DFT results

| Crystal | Space group | Theory | Result |
|---|---|---|---|
| AgAu4Sn3Sr2 | No. 115 | r²SCAN | cell volume per atom 24.6 Å³ per atom |
| La3Mg4Sc | No. 123 | HSE06 | formation enthalpy -0.11 eV/atom |
| ordered OsAsTe0.5Se0.5 | No. 2 | r²SCAN | computed bandgap 1.15 eV |
| Mg2ZrSnN4 | P2/m | PBEsol+SOC | computed bandgap 1.42 eV |